r²SCAN predicts that CaF₆Rb₂Zn (Fm-3m, #225) has a main component V_zz of the EFG tensor at Rb of 0.00 ×10²¹ V/m², a main component V_zz of the EFG tensor at Ca of 0.00 ×10²¹ V/m², a main component V_zz of the EFG tensor at Zn of 0.00 ×10²¹ V/m², a main component V_zz of the EFG tensor at F of 5.12 ×10²¹ V/m² and a F-site field-gradient asymmetry parameter of 0.00.

r²SCAN predicts that AgCu₄Ti (F-43m, #216) has a Cu–Cu nearest-neighbor distance of 2.41 angstrom, a nearest-neighbour Cu–Ag distance of 2.82 angstrom and a nearest-neighbour Ti–Cu distance of 2.82 angstrom.

r²SCAN gives AlGa₂Ta₂ (C2/c, #15) a real dielectric function ε_1(633 nm) of 5.5 and an ε_2 at 633 nm of 20.

r2SCAN+rVV10 predicts that AuSe3 (Pnma) has a reflectivity (450 nm) of 35 %, a reflectivity (550 nm) of 33 %, a reflectivity (633 nm) of 36 % and a reflectivity (650 nm) of 35 %.

r²SCAN gives Co₂SnZr₆ (Immm, #71) a resistivity–mean free path product along the worst axis of 27.2 ×10⁻¹⁶ Ω m² and a spin polarization P of the electric current of 20 %.

r²SCAN gives Ce3WN6 (Cmc21) a nearest-neighbour W–N distance of 1.84 angstrom and a nearest-neighbour Ce–N distance of 2.22 angstrom.

r2SCAN+rVV10 gives BaGeRu (P4/nmm, #129) a shear modulus of elasticity of 21.1 GPa, an elastic modulus of 52.0 GPa, a Poisson's ratio of 0.23, a ρ_calc of 6.82 g/cm³, a bulk modulus B of 16.9 GPa and an A_U of 8.3.

r²SCAN gives Rb4CdF6 (R-3c) a main component V_zz of the EFG tensor at Cd of 0.08 ×10²¹ V/m², a Cd-site field-gradient asymmetry parameter of 0.00, a main component V_zz of the EFG tensor at F of 4.65 ×10²¹ V/m² and a F-site field-gradient asymmetry parameter of 0.16.

r²SCAN predicts that SnSr (Pnma, #62) has a main component V_zz of the EFG tensor at Sr of 3.05 ×10²¹ V/m², a Sr-site field-gradient asymmetry parameter of 0.30, a Sr NQCC (absolute value) of 22.5 MHz, a Sr NQR frequency ν_NQR (highest line) of 3.72 MHz, a main component V_zz of the EFG tensor at Sn of -19.0 ×10²¹ V/m² and a Sn-site field-gradient asymmetry parameter of 0.49.

r2SCAN+rVV10 shifted to the HSE06 gap predicts that Br₆CsInSr (P312, #149) has a photon energy at which the direct absorption coefficient reaches 1 μm⁻¹ of 4.28 eV, a calculated absorption threshold measured from the band-gap energy of 0.19 eV, a photon energy at which the direct absorption coefficient reaches 10 μm⁻¹ of 4.48 eV, a direct-transition absorption coefficient α(589 nm) of 0.00 per μm and a photovoltaic efficiency limit of a 0.5 μm film from direct optical transitions of 0.0 %.

r²SCAN predicts that Pd2Au3Zn4 (C2/m) has a bare plasma frequency ω_pl of 7.15 eV, an RMS Fermi velocity of 11.6 ×10⁵ m/s, a bulk resistivity × electron mean free path of 11.5 ×10⁻¹⁶ Ω m², a ħω_p,min of 6.15 eV, a max. plasma freq. of 8.18 eV and a figure of merit ρλ along the optimal transport axis of 9.00 ×10⁻¹⁶ Ω m².

r²SCAN predicts that Ga₆YZn₆ (Immm, #71) has a single-crystal elastic constant C44 of 31.7 GPa, a single-crystal elastic constant C55 of 5.6 GPa and a single-crystal elastic constant C66 of 7.7 GPa.